GGA-PBEsol gives NaLiCl2 in P4/mmm (remark: doubtful: it includes the strain energy of another functional's geometry) an alloy formation enthalpy from the Fm-3m parent compounds NaCl and LiCl of 38.78 meV per atom.